With r2SCAN, we obtain for Ag3Pd2Sn [C2, monoclinic] (under 5 GPa) a unit-cell edge length a of 8.607 Å, a unit cell dimension b of 5.040 Å, a unit-cell parameter c of 5.506 Å, a theoretical density of 11.03 g/cm³, an average nearest-neighbor distance of 2.777 Å and a shortest Pd nearest-neighbour distance of 2.767 Å. Calculations on C4H9As7 [P21/m] with r2SCAN+D3(BJ) yield a unit-cell edge length a of 9.404 Å, a unit cell dimension b of 5.797 Å, a unit-cell parameter c of 11.20 Å, a theoretical density of 3.171 g/cm³, an average nearest-neighbor distance of 1.464 Å and a lattice parameter β (conventional cell) of 93.78 deg. With PBEsol, we obtain for 2H-CuGaO2 [P63/mmc] (+1% uniaxial strain along [0001]) a unit-cell edge length a of 2.964 Å, a unit-cell parameter c of 11.54 Å, a theoretical density of 6.247 g/cm³, an average nearest-neighbor distance of 1.893 Å, a shortest O nearest-neighbour distance of 1.859 Å and a d_max from O to its first coordination shell of 1.996 Å. Experimentally, unstrained CuGaO2 (R-3m) has a density of 6.034 g/cm³ (X-ray). Calculations on Ta6FeP2 [P-62m, hexagonal] with r2SCAN yield a unit-cell edge length a of 6.896 Å, a unit-cell parameter c of 3.409 Å, a theoretical density of 14.24 g/cm³, an average nearest-neighbor distance of 2.560 Å, a shortest Fe nearest-neighbour distance of 2.436 Å and a d_max from Fe to its first coordination shell of 2.436 Å. Calculations on KNaAl2Ge2 [P4mm] (at 6 GPa) with PBEsol yield a unit-cell edge length a of 4.086 Å, a unit-cell parameter c of 7.319 Å, a theoretical density of 3.551 g/cm³, an average nearest-neighbor distance of 2.734 Å, a shortest Al nearest-neighbour distance of 2.562 Å and a d_max from Al to its first coordination shell of 2.567 Å. With r2SCAN+D3(BJ), we obtain for ordered ZrS0.5Se1.25Te0.25 [P3m1, trigonal] (-1% equibiaxial strain in (0001)) a unit-cell edge length a of 3.737 Å, a unit-cell parameter c of 24.84 Å, a theoretical density of 5.258 g/cm³, an average nearest-neighbor distance of 2.657 Å, a shortest Te nearest-neighbour distance of 2.894 Å and a d_max from Te to its first coordination shell of 2.894 Å. With r2SCAN, we obtain for Cr2Ru [Fd-3m, cubic] a unit-cell edge length a of 6.606 Å, a theoretical density of 9.447 g/cm³ and an average nearest-neighbor distance of 2.470 Å. With r2SCAN, we obtain for Bi2RuTiO6 [R-3m, rhombohedral] (under 6 GPa) a unit-cell edge length a of 5.390 Å, a unit-cell parameter c of 14.62 Å, a theoretical density of 8.976 g/cm³, an average nearest-neighbor distance of 2.036 Å, a shortest Ru nearest-neighbour distance of 2.033 Å and a d_max from Ru to its first coordination shell of 2.033 Å. With r2SCAN, we obtain for Cd2FeHgTe4 [Pmm2, orthorhombic] a unit-cell edge length a of 4.580 Å, a unit cell dimension b of 9.151 Å, a unit-cell parameter c of 6.379 Å, a theoretical density of 6.159 g/cm³ and an average nearest-neighbor distance of 2.738 Å. Calculations on C16H4Cl4N4 [P-1, triclinic] with r2SCAN+D3(BJ) yield a unit-cell edge length a of 5.755 Å, a unit cell dimension b of 6.127 Å, a unit-cell parameter c of 10.38 Å, a theoretical density of 1.867 g/cm³, an average nearest-neighbor distance of 1.318 Å and a shortest N nearest-neighbour distance of 1.293 Å. With r2SCAN, we obtain for RbAg3I6 [Cmmm, orthorhombic] (under 1.5 GPa) a unit-cell edge length a of 10.40 Å, a unit cell dimension b of 15.54 Å, a unit-cell parameter c of 4.386 Å, a theoretical density of 5.484 g/cm³, an average nearest-neighbor distance of 2.856 Å and a shortest Ag nearest-neighbour distance of 2.752 Å. With r2SCAN, we obtain for Zr3In2S6 [C2/m] (-0.75% biaxial strain in the (010) plane) a unit-cell edge length a of 6.244 Å, a unit cell dimension b of 10.93 Å, a unit-cell parameter c of 7.879 Å, a theoretical density of 4.455 g/cm³, an average nearest-neighbor distance of 2.673 Å and a shortest S nearest-neighbour distance of 2.583 Å.